Crystal, Space group, Case, Method, Remark, Result
TaNb4CN4, Amm2, -, r2SCAN, -, maximum first-shell N–neighbour separation r_max 2.274 Å
CrFeCo2N4, #8, (001) plane strained biaxially by -0.5%, r2SCAN, -, maximum first-shell N–neighbour separation r_max 1.882 Å; strain perpendicular to the (001) plane 0.678 %
ordered Ga1.5Al0.5NAs, #35, (001) plane strained biaxially by +2%, PBEsol, -, maximum first-shell N–neighbour separation r_max 2.088 Å; strain perpendicular to the (001) plane -2.357 %
Sb3N5, Cmcm, +2.4% uniaxial strain along [001], PBEsol, -, maximum first-shell N–neighbour separation r_max 2.266 Å; average lateral strain -0.609 %
CrFeCN, #156, -2.4% biaxial (0001) strain at constant perpendicular cell length, PBE, doubtful, maximum first-shell N–neighbour separation r_max 2.101 Å
TiMoN2, #12, (100) plane strained biaxially by -0.8%, PBEsol, -, maximum first-shell N–neighbour separation r_max 2.162 Å; strain perpendicular to the (100) plane 0.646 %
Ta3CN2, #38, +2.25% uniaxial strain parallel to [010], PBEsol, -, maximum first-shell N–neighbour separation r_max 2.197 Å; average lateral strain -0.575 %
ordered Ge2.5Si0.5N4, #6, (001) plane strained biaxially by -1.2%, PBEsol, -, maximum first-shell N–neighbour separation r_max 1.867 Å; strain perpendicular to the (001) plane 0.971 %
BaCeNCl3, #46, -, PBE, -, maximum first-shell N–neighbour separation r_max 2.119 Å
Zn2BiNbN4, #6, (010) plane strained biaxially by +0.75%, PBEsol, -, maximum first-shell N–neighbour separation r_max 2.360 Å; strain perpendicular to the (010) plane -0.436 %
Ga2Al3NP4, Cm, -0.5% biaxial strain in the (100) plane, PBEsol, -, maximum first-shell N–neighbour separation r_max 2.050 Å; strain perpendicular to the (100) plane 0.357 %
Ti2Mo2CN, #44, (100) plane strained biaxially by +0.8%, PBEsol, -, maximum first-shell N–neighbour separation r_max 2.119 Å; strain perpendicular to the (100) plane -0.442 %
GeSiN2O, Cm, +1% uniaxial strain along [100], PBEsol, -, maximum first-shell N–neighbour separation r_max 1.848 Å
ScAlN2, C2/m, +0.8% biaxial strain in the (010) plane, PBEsol, -, maximum first-shell N–neighbour separation r_max 2.266 Å; strain perpendicular to the (010) plane -0.324 %
ordered Hf0.6Zr0.4N, #71, (100) plane strained biaxially by +1%, r2SCAN, -, maximum first-shell N–neighbour separation r_max 2.319 Å; strain perpendicular to the (100) plane -0.686 %
Hf2ZrNb2N5, #71, (001) plane strained biaxially by +1.5%, PBEsol, -, maximum first-shell N–neighbour separation r_max 2.260 Å; strain perpendicular to the (001) plane -1.202 %